DFT results

Compound, Symmetry, Functional, Remark, Formation energy [eV per atom]
Zr4V8W4C7N, Fmm2, HSE06, doubtful: it includes the strain energy of another functional's geometry, -0.5